Simulation summary

[r2SCAN meta-GGA] Sr2(NO3)(OH)3 (P-62m): formation energy from the elements = -1.69 eV per atom